Calculations on CdHg3SSe3 (space group Pm) with r²SCAN-L yield a ΔE_mix vs. Pm Cd4SSe3 and Pm Hg4SSe3 of 2.344 meV per atom.